Simulation summary

[PBEsol ΔSCF on r2SCAN+rVV10 geometries] bare Ge(100), with buckled dimers (p(2×2)), surface Ge atom (bonded to 3 Ge, and to N of the adsorbate; 0.4 Å below the adsorbate-free surface's top heavy atom) beside the adsorbed product of the step SiH2(NEt2)2 → SiH2(NEt2)* + NEt2*, coverage 0.78 per nm² (remark: its lab check passed, but had no case like this; a 3p hole stands in for the 3d one; the product may have lower forms): Ge 3d5/2 core ionization energy (relative to the vacuum level of the surface with no adsorbate, calibrated using one experimental peak) = 34.10 eV, Ge 3d5/2 core-level shift with respect to the substrate line = 0.27 eV